| Crystal | Symmetry | Functional | Result |
|---|---|---|---|
| Gd3AlO6 | Cmc21 | r2SCAN and HSE06 | C44 61.6 GPa; C55 54.2 GPa; C66 49.8 GPa |
| Sr2GeS4 | Ama2 | r2SCAN+rVV10 and r2SCAN | C11 64.0 GPa; C12 23.2 GPa; C13 34.8 GPa; C22 58.0 GPa; C23 21.2 GPa; C33 86.3 GPa |
| cubic Cu3B7O13Br boracite | - | r2SCAN and HSE06 | C11 339 GPa; C12 93.8 GPa; C44 100 GPa |
| Ge4Se9 | Pca21 | r2SCAN+rVV10 and r2SCAN | C44 5.3 GPa; C55 5.1 GPa; C66 15.3 GPa |
| AgBi2SbS6 | R3 | r2SCAN+rVV10 and r2SCAN | C15 4.5 GPa |
| BeCN2 | I-42d | r2SCAN | C11 137 GPa; C12 43.7 GPa; C13 108 GPa; C33 434 GPa; C44 47.3 GPa; C66 53.0 GPa |
| Zn(IO3)2 (zinc iodate) | P21 | r2SCAN | C46 0.6 GPa |
| ordered Sr1.5Ca0.5MnO4 | P4mm | r2SCAN+U and HSE06 | C11 277 GPa; C12 76.7 GPa; C13 78.6 GPa; C33 259 GPa; C44 74.2 GPa; C66 99.0 GPa |